First-principles data

| crystal | space group | system | functional | remark | work function φ [eV] |
|---|---|---|---|---|---|
| monoclinic Hf2Zr3C5 | C2/m | (100) facet, 19.0 Å thin film | hybrid DFT (HSE06) | - | 3.57 |
| tetragonal VRu3Si2 | P4/mmm | (110) facet, 6.2 Å thin film | DFT (PBEsol) | - | 4.84 |
| orthorhombic Hf5NbRu6 | Immm | (001) facet, 20.3 Å thin film | r2SCAN+SOC | - | 4.34 |
| Zr4PtZn | C2/m | (100) surface, 21.7 Å film | DFT (r2SCAN) | - | 4.16 |
| cubic Sc2ZnGa | Fm-3m | (110) facet, 4.7 Å thin film | WC | - | 3.01 |
| hexagonal VAu3 | P63/mmc | (0001) facet, 9.2 Å thin film | DFT (PBEsol) | not the ground state | 4.85 |
| monoclinic IrPdSi2 | P21/m | (010) facet, 3.5 Å thin film | hybrid DFT (HSE06) | - | 4.73 |
| tetragonal TaMo8 | I4/mmm | (110) facet, 13.3 Å thin film | HISS | - | 4.58 |
| tetragonal YNiZnSi2 | I-4m2 | (100) facet, 5.9 Å thin film | DFT (LDA) | - | 4.25 |
| Ta3Mo | - | (100)-oriented film, film thickness ~9 Å, {110}-oriented with respect to the parent cubic axes, Cr in place of the outermost Mo | HISS | - | 4.82 |
| rhombohedral Ba2RhNi | R3m | (11-20) facet, 4.2 Å thin film | r2SCAN+rVV10 | - | 2.37 |
| Zr2Ru3PdSi3 | Amm2 | (010) surface, 5.4 Å film | HSE12s | - | 3.83 |
| orthorhombic Ni3Sn2Sb | Cmcm | (100) facet, 11.8 Å thin film | DFT (LDA) | - | 4.73 |
| monoclinic ZrMoS2Te2 | Cm | 2D form, number of layers: 1 | MGGAC | doubtful | 6.09 |
| orthorhombic AgCuIn2Bi2 | F222 | (110) facet, 7.2 Å thin film | r2SCAN+SOC | - | 4.11 |
| cubic TiMnPtAl | F-43m | (110) facet, 6.3 Å thin film | DFT (r2SCAN) | - | 4.55 |